| crystal | space group | case | functional | remark | result |
|---|---|---|---|---|---|
| m-zirconia | - | substitutional Si impurity at the Zr site, charge +1, spin 1/2, about C1 symmetry, nucleus: O with 3 Zr at 2.08 to 2.17 Å, 2.71 Å from the atom with the most spin | PBEsol on HSE06 geometries | - | isotropic ¹⁷O hyperfine coupling a -4.42 MHz; axial ¹⁷O hyperfine coupling b (A∥ = a + 2b) -7.44 MHz; quadrupole coupling eQVzz/h of ¹⁷O 0.94 MHz; net spin on the atom (in its Voronoi cell) 0.047 electrons |
| quartz (silica) | P3₂21, No. 154 | substitutional Mg impurity at the Si site next to an interstitial H atom, charge 0, spin 1/2, about C1 symmetry, nucleus: O with 2 Si at 1.61 to 1.62 Å, 5.06 Å from the atom with the most spin | DD-PBE0 on HSE06 geometries | - | isotropic ¹⁷O hyperfine coupling a -6.01 MHz; axial ¹⁷O hyperfine coupling b (A∥ = a + 2b) -4.49 MHz; quadrupole coupling eQVzz/h of ¹⁷O -5.39 MHz; net spin on the atom (in its Voronoi cell) 0.022 electrons |
| monoclinic HfO2 | P21/c | F on O's site next to a vacancy of O, charge -2, spin 1/2, on the O site with 4 Hf at a mean 2.20 Å and the O site with 3 Hf at a mean 2.08 Å, about C1 symmetry, nucleus: O with 3 Hf at 2.02 to 2.11 Å, 3.63 Å from the atom with the most spin | r2SCAN on HSE06 geometries | in a test radical the isotropic part was over 25% off the all-electron value | isotropic ¹⁷O hyperfine coupling a -8.50 MHz; axial ¹⁷O hyperfine coupling b (A∥ = a + 2b) -2.08 MHz |
| hafnium silicate | I4₁/amd, No. 141 | Si-on-Hf antisite defect, charge +2, spin 1, about C1 symmetry, nucleus: O with 1 Si at 1.64 Å and 2 Hf at 2.15 to 2.23 Å, 4.46 Å from the atom with the most spin | DD-PBE0 on HSE06 geometries | a lower, rearranged state exists | isotropic ¹⁷O hyperfine coupling a -9.05 MHz; axial ¹⁷O hyperfine coupling b (A∥ = a + 2b) -8.75 MHz; net spin on the atom (in its Voronoi cell) 0.098 electrons |
| beta-gallium oxide | - | substitutional N impurity at the O site next to a vacancy on the O sublattice, charge 0, spin 1/2, on the O site with 3 Ga at a mean 1.91 Å and the O site with 4 Ga at a mean 2.01 Å, about Cs symmetry, nucleus: O with 4 Ga at 1.88 to 2.07 Å, 1.88 Å from the atom with the most spin | DD-PBE0 on HSE06 geometries | this charge is never the stable one | isotropic ¹⁷O hyperfine coupling a -39.0 MHz; axial ¹⁷O hyperfine coupling b (A∥ = a + 2b) -7.15 MHz; quadrupole coupling eQVzz/h of ¹⁷O -2.39 MHz; net spin on the atom (in its Voronoi cell) 0.043 electrons |
| α-alumina | R3̄c, No. 167 | vacancy on the O sublattice next to an interstitial H atom, charge 0, spin 1/2, about C1 symmetry, nucleus: O with 4 Al at 1.85 to 1.96 Å, 1.87 Å from the atom with the most spin | r2SCAN on HSE06 geometries | this charge is never the stable one; in a test radical the isotropic part was over 25% off the all-electron value | isotropic ¹⁷O hyperfine coupling a -43.6 MHz; axial ¹⁷O hyperfine coupling b (A∥ = a + 2b) -3.78 MHz |
| bixbyite indium oxide | Ia3̄, No. 206 | substitutional Cu impurity at the In site, charge +1, spin 3/2, on the In site with 6 O at a mean 2.18 Å, about C1 symmetry, nucleus: O with 1 Cu at 2.05 Å and 3 In at 2.17 to 2.22 Å, 2.05 Å from the atom with the most spin | r2SCAN on HSE06 geometries | the ground state is unsure; in a test radical the isotropic part was over 25% off the all-electron value | isotropic ¹⁷O hyperfine coupling a -17.3 MHz; axial ¹⁷O hyperfine coupling b (A∥ = a + 2b) -9.24 MHz |
| sinoite (disilicon dinitride oxide) | - | substitutional Al impurity at the Si site next to an interstitial H atom, charge +1, spin 1/2, about C1 symmetry, nucleus: O with 2 Si at 1.60 to 1.64 Å, 2.64 Å from the atom with the most spin | hybrid DFT (HSE06) | - | isotropic ¹⁷O hyperfine coupling a -11.2 MHz; axial ¹⁷O hyperfine coupling b (A∥ = a + 2b) -5.56 MHz; quadrupole coupling eQVzz/h of ¹⁷O -5.03 MHz; field-gradient asymmetry η 0.27; net spin on the atom (in its Voronoi cell) 0.029 electrons; net s spin on the atom (in its PAW sphere) 0.002 electrons |
| hexagonal lanthanum oxide | - | lanthanum–oxygen divacancy, charge -2, spin 1/2, on the O site with 4 La at a mean 2.39 Å, about Cs symmetry, nucleus: O with 4 La at 2.34 to 2.42 Å, 2.34 Å from the atom with the most spin, mean of 2 alike | PBEsol on HSE06 geometries | - | isotropic ¹⁷O hyperfine coupling a -2.46 MHz; axial ¹⁷O hyperfine coupling b (A∥ = a + 2b) -1.02 MHz; quadrupole coupling eQVzz/h of ¹⁷O -0.51 MHz; net spin on the atom (in its Voronoi cell) 0.052 electrons |
| HZO | Pc, No. 7 | interstitial H atom next to an interstitial H atom, polar orthorhombic phase, Hf and Zr in alternate (001) planes, charge -1, spin 1/2, about C1 symmetry, nucleus: O with 2 Zr at 2.05 to 2.18 Å, 1 Hf at 2.10 Å and 1 H at 2.25 Å, 2.18 Å from the atom with the most spin | PBEsol on HSE06 geometries | this charge is never the stable one | isotropic ¹⁷O hyperfine coupling a -4.15 MHz; axial ¹⁷O hyperfine coupling b (A∥ = a + 2b) -4.85 MHz; quadrupole coupling eQVzz/h of ¹⁷O 1.38 MHz; net spin on the atom (in its Voronoi cell) 0.035 electrons |
| rutile titanium dioxide | - | substitutional Fe impurity at the Ti site, charge 0, spin 2, about D2h symmetry, nucleus: O with 1 Fe at 1.87 Å and 2 Ti at 1.94 to 2.07 Å, 1.87 Å from the atom with the most spin, mean of 4 alike | PBEsol on HSE06 geometries | - | isotropic ¹⁷O hyperfine coupling a -3.69 MHz; axial ¹⁷O hyperfine coupling b (A∥ = a + 2b) 2.93 MHz; quadrupole coupling eQVzz/h of ¹⁷O -3.67 MHz; net spin on the atom (in its Voronoi cell) 0.109 electrons |
| zinc oxide | - | substitutional Au impurity at the Zn site, charge +2, spin 1/2, about Cs symmetry, nucleus: O with 3 Zn at 2.01 to 2.03 Å and 1 Au at 2.31 Å, with the most spin | PBEsol on HSE06 geometries | - | isotropic ¹⁷O hyperfine coupling a -28.2 MHz; axial ¹⁷O hyperfine coupling b (A∥ = a + 2b) -45.4 MHz; quadrupole coupling eQVzz/h of ¹⁷O -4.48 MHz; net spin on the atom (in its Voronoi cell) 0.293 electrons |